Computed values

LAK run on Be15Al2Si15P32 (P-4) finished: density = 2.42 g/cm^3, energy above the lowest-energy combination of other phases = 14 meV/atom
r2SCAN+U run on alpha-Bi2O3 (P21/c) finished: density = 9.27 g/cm^3, energy above the lowest-energy combination of other phases = -44 meV/atom [lab value: density 9.37 g/cm³ (α (bismite), calculated from unit cell, X-ray density)]
r2SCAN+rVV10 run on TlCu2PSe3 (P213) finished: density = 5.63 g/cm^3, energy above the lowest-energy combination of other phases = 130 meV/atom, atomization energy per atom = 3.33 eV per atom
r2SCAN run on Al3GeSeS (P3m1) finished: density = 3.09 g/cm^3, atomization energy per atom = 3.88 eV per atom, density of states at the Fermi energy = 0.168 per eV per atom
r2SCAN run on BiSbO3 (P21212) finished: density = 7.14 g/cm^3
r2SCAN run on Hf5N6 (P-3m1) finished: density = 12.39 g/cm^3, energy above the lowest-energy combination of other phases = 107 meV/atom, atomization energy per atom = 7.29 eV per atom, density of states at the Fermi energy = 0.14 per eV per atom
r2SCAN run on TaV2C2 (R-3m) finished: density = 9.21 g/cm^3, energy above the lowest-energy combination of other phases = 65 meV/atom, atomization energy per atom = 7.08 eV per atom, density of states at the Fermi energy = 0.49 per eV per atom
r2SCAN+rVV10 run on silicon diselenide (I-42d) finished: density = 4.03 g/cm^3, energy above the lowest-energy combination of other phases = -500 meV/atom, atomization energy per atom = 3.91 eV per atom [lab value: SiSe2 (phase not stated): density 3.665 g/cm³, cohesive energy 3.61 eV per atom (heats of formation)]
r2SCAN run on Ba2Y2Si2O9 (P2_1/c) finished: density = 4.70 g/cm^3, energy above the lowest-energy combination of other phases = 33 meV/atom, atomization energy per atom = 6.57 eV per atom
r2SCAN run on Ba5Ta6O18 (P4/mmm) finished: density = 8.52 g/cm^3, energy above the lowest-energy combination of other phases = 27 meV/atom, atomization energy per atom = 6.95 eV per atom, density of states at the Fermi energy = 0.20 per eV per atom
r2SCAN+rVV10 run on PbTa2S4 (R32) finished: density = 7.93 g/cm^3, energy above the lowest-energy combination of other phases = 59 meV/atom, atomization energy per atom = 5.67 eV per atom, density of states at the Fermi energy = 0.50 per eV per atom
r2SCAN run on Ta3Sb (Pm-3n) finished: density = 15.08 g/cm^3, energy above the lowest-energy combination of other phases = -7 meV/atom, atomization energy per atom = 6.77 eV per atom, density of states at the Fermi energy = 0.30 per eV per atom
r2SCAN run on Nb6AuBi (Pmma) finished: density = 9.76 g/cm^3, energy above the lowest-energy combination of other phases = 114 meV/atom, atomization energy per atom = 5.52 eV per atom, density of states at the Fermi energy = 0.82 per eV per atom
PBEsol run on HfGeTe (P4/nmm) finished: density = 10.12 g/cm^3, density of states at the Fermi energy = 0.16 per eV per atom [lab value: density 9.88 g/cm³ (tetragonal, X-ray density)]
r2SCAN run on HfPt6Sn (P4/mmm) finished: density = 18.80 g/cm^3, energy above the lowest-energy combination of other phases = 12 meV/atom, atomization energy per atom = 6.23 eV per atom, density of states at the Fermi energy = 0.22 per eV per atom
r2SCAN run on Pt4Sn3Sb (P6_3/mmc) finished: density = 12.79 g/cm^3, energy above the lowest-energy combination of other phases = 3 meV/atom, atomization energy per atom = 4.91 eV per atom, density of states at the Fermi energy = 0.40 per eV per atom
r2SCAN run on Hf3CoSi3 (C2/m) finished: density = 10.15 g/cm^3, energy above the lowest-energy combination of other phases = 0 meV/atom, atomization energy per atom = 6.25 eV per atom, density of states at the Fermi energy = 0.35 per eV per atom
r2SCAN run on TiAl2Ge (I-4m2) finished: density = 4.73 g/cm^3, energy above the lowest-energy combination of other phases = 42 meV/atom, atomization energy per atom = 4.30 eV per atom, density of states at the Fermi energy = 0.24 per eV per atom
HSE06 run on NbMnSi (P-62m) finished: density = 6.49 g/cm^3, energy above the lowest-energy combination of other phases = -22 meV/atom
r2SCAN run on SrCo2Ga5 (Immm) finished: density = 6.63 g/cm^3, energy above the lowest-energy combination of other phases = 68 meV/atom, atomization energy per atom = 3.47 eV per atom, density of states at the Fermi energy = 0.54 per eV per atom
r2SCAN run on LaInTi2Sb2O12 (P312) finished: density = 5.73 g/cm^3, energy above the lowest-energy combination of other phases = 25 meV/atom, atomization energy per atom = 5.58 eV per atom
r2SCAN+U run on CsCu3Co4Ge2O12 (Amm2) finished: density = 5.53 g/cm^3, energy above the lowest-energy combination of other phases = 6 meV/atom
r2SCAN run on Ti3TaC4 (Pm-3m) finished: density = 7.41 g/cm^3, energy above the lowest-energy combination of other phases = 1 meV/atom, density of states at the Fermi energy = 0.21 per eV per atom
r2SCAN run on Ce2Lu2O7 (Fd-3m) finished: density = 8.15 g/cm^3, energy above the lowest-energy combination of other phases = 139 meV/atom, atomization energy per atom = 6.96 eV per atom